Calculated properties

[a mean-field microkinetic model on RPBE//rev-vdW-DF2 (worse than guessing on published processes)] thermal ALD of Ni2Al3 on Al-terminated Ni2Al3(10-11) from Ni(EtCp)2, then AlH3(N(CH3)3), doses: 10 Pa for 2 s then 100 Pa for 10 s, with 5 s purges (remark: this model missed its lab check; the model has no sink for the precursor's carbon, so any that stays limits growth; the cycles deposit an excess of the co-reactant's metal; the co-reactant alone keeps depositing its own metal): net Al GPC at 100 °C = 15000 atoms/nm², net Ni GPC at 100 °C = 0.00 atoms/nm², net Al GPC at 200 °C = 1.1e+06 atoms/nm², net Ni GPC at 200 °C = 0.00 atoms/nm², net Al GPC at 300 °C = 9.2e+06 atoms/nm², net Ni GPC at 300 °C = 0.00 atoms/nm²
[a mean-field microkinetic model on r2SCAN+rVV10//rev-vdW-DF2 (worse than guessing on published processes)] thermal ALD of ZrAl3 on Al-terminated D023-ZrAl3(110) from Zr(N(CH3)2)4, then Al(CH3CH(CH2)CH3)3, doses: 10 Pa for 2 s then 100 Pa for 10 s, with 5 s purges (remark: this model missed its lab check; growth from the precursor alone may be false; the model has no sink for the precursor's carbon, so any that stays limits growth; saturation is unsure, as dense layers rebuild the surface; the cycles deposit an excess of the co-reactant's metal, off the film's composition, with solid Al4C3 favoured; the co-reactant alone keeps depositing its own metal): net Al GPC at 200 °C = 17000 atoms/nm², net Zr GPC at 200 °C = 1.6 atoms/nm²
[a mean-field microkinetic model on r2SCAN+rVV10//rev-vdW-DF2 (worse than guessing on published processes)] thermal ALD of CuAl2 on Al/Cu-terminated θ-CuAl2(101) from [CuCl]3, then Al(CH3CH(CH2)CH3)3, doses: 10 Pa for 2 s then 100 Pa for 10 s, with 5 s purges (remark: this model missed its lab check; growth may be false or begin too cold, as the functionals may put it too far downhill; growth from the precursor alone may be false; saturation is unsure, as dense layers rebuild the surface; unlimited, CVD-like growth from an endless supply of gas, off the film's composition; the amount may depend on the film's assumed reach; the co-reactant alone keeps depositing its own metal): net Al GPC at 200 °C = 730 atoms/nm², net Cu GPC at 200 °C = 88 atoms/nm², net Al GPC at 300 °C = 64000 atoms/nm², net Cu GPC at 300 °C = 93 atoms/nm², net Al GPC at 400 °C = 1.4e+06 atoms/nm², net Cu GPC at 400 °C = 93 atoms/nm²
[a mean-field microkinetic model on rev-vdW-DF2 (worse than guessing on published processes)] thermal ALD of NiAl on Al/Ni-terminated NiAl(110) from Ni(iPr-amd)2, then Al(CH3)3, doses: 10 Pa for 2 s then 100 Pa for 10 s, with 5 s purges, iPr-amd: N,N'-diisopropylacetamidinate (remark: this model missed its lab check; the precursor already loosens a ligand as it lands; the model has no sink for the precursor's carbon, so any that stays limits growth; no growth of NiAl, with solid AlN favoured; that may be false, as this functional puts deposition too far uphill; not yet steady): net Al GPC at 200 °C = 0.048 atoms/nm², net Ni GPC at 200 °C = 0.011 atoms/nm²